Computed values

orthorhombic As2SO6 in P2_12_12, #18 / r²SCAN+rVV10 and r²SCAN / 11 component of the elastic stiffness tensor in Voigt notation 65.5 GPa / 12 component of the elastic stiffness tensor in Voigt notation 35.6 GPa / 13 component of the elastic stiffness tensor in Voigt notation 6.1 GPa / 22 component of the elastic stiffness tensor in Voigt notation 54.8 GPa / 23 component of the elastic stiffness tensor in Voigt notation 17.0 GPa / 33 component of the elastic stiffness tensor in Voigt notation 38.0 GPa
monoclinic Fe4LuBaO7 in P2_1, #4 / r²SCAN+U and HSE06 / 46 component of the elastic stiffness tensor in Voigt notation -2.8 GPa
Mg2CdTe3 in Cc / r²SCAN+rVV10 and r²SCAN / 46 component of the elastic stiffness tensor in Voigt notation -5.2 GPa
In2Se3 in Imm2 / r²SCAN+rVV10 and r²SCAN / 44 component of the elastic stiffness tensor in Voigt notation 20.4 GPa / 55 component of the elastic stiffness tensor in Voigt notation 22.1 GPa / 66 component of the elastic stiffness tensor in Voigt notation 6.1 GPa
monoclinic CrMn3MgO8 in Cm, #8 / r²SCAN+U and HSE06 / 44 component of the elastic stiffness tensor in Voigt notation 50.0 GPa / 55 component of the elastic stiffness tensor in Voigt notation 52.6 GPa / 66 component of the elastic stiffness tensor in Voigt notation 74.1 GPa / 15 component of the elastic stiffness tensor in Voigt notation -5.2 GPa / 25 component of the elastic stiffness tensor in Voigt notation 11.9 GPa / 35 component of the elastic stiffness tensor in Voigt notation -5.4 GPa
tetragonal CrZnMg2N4 in I-42m, #121 / r2SCAN / 11 component of the elastic stiffness tensor in Voigt notation 212 GPa / 12 component of the elastic stiffness tensor in Voigt notation 112 GPa / 13 component of the elastic stiffness tensor in Voigt notation 116 GPa / 33 component of the elastic stiffness tensor in Voigt notation 210 GPa / 44 component of the elastic stiffness tensor in Voigt notation 80.4 GPa / 66 component of the elastic stiffness tensor in Voigt notation 89.9 GPa
monoclinic Co3FeP4O16 in Pm, #6 / r²SCAN+U and HSE06 / 44 component of the elastic stiffness tensor in Voigt notation 57.1 GPa / 55 component of the elastic stiffness tensor in Voigt notation 53.3 GPa / 66 component of the elastic stiffness tensor in Voigt notation 47.8 GPa / 15 component of the elastic stiffness tensor in Voigt notation -1.9 GPa / 25 component of the elastic stiffness tensor in Voigt notation -0.6 GPa / 35 component of the elastic stiffness tensor in Voigt notation -3.7 GPa
wurtzite-stannite MnCu2SiSe4 / r²SCAN and HSE06 / 11 component of the elastic stiffness tensor in Voigt notation 103 GPa / 12 component of the elastic stiffness tensor in Voigt notation 51.6 GPa / 13 component of the elastic stiffness tensor in Voigt notation 45.0 GPa / 22 component of the elastic stiffness tensor in Voigt notation 97.7 GPa / 23 component of the elastic stiffness tensor in Voigt notation 44.0 GPa / 33 component of the elastic stiffness tensor in Voigt notation 122 GPa
BiNiB3O7 in Aem2 / r²SCAN+U and HSE06 / 11 component of the elastic stiffness tensor in Voigt notation 319 GPa / 12 component of the elastic stiffness tensor in Voigt notation 74.5 GPa / 13 component of the elastic stiffness tensor in Voigt notation 61.4 GPa / 22 component of the elastic stiffness tensor in Voigt notation 382 GPa / 23 component of the elastic stiffness tensor in Voigt notation 95.8 GPa / 33 component of the elastic stiffness tensor in Voigt notation 301 GPa
monoclinic HgAg2GeSeS3 in Cm, #8 / r2SCAN / 44 component of the elastic stiffness tensor in Voigt notation 21.4 GPa / 55 component of the elastic stiffness tensor in Voigt notation 17.6 GPa / 66 component of the elastic stiffness tensor in Voigt notation 8.9 GPa / 15 component of the elastic stiffness tensor in Voigt notation 0.7 GPa / 25 component of the elastic stiffness tensor in Voigt notation 2.4 GPa / 35 component of the elastic stiffness tensor in Voigt notation 1.6 GPa
ScV2O6 in Cm / r²SCAN+U and HSE06 / 46 component of the elastic stiffness tensor in Voigt notation 4.8 GPa
Sc3AlO6 in Cmc21 / r2SCAN / 44 component of the elastic stiffness tensor in Voigt notation 66.9 GPa / 55 component of the elastic stiffness tensor in Voigt notation 65.9 GPa / 66 component of the elastic stiffness tensor in Voigt notation 34.9 GPa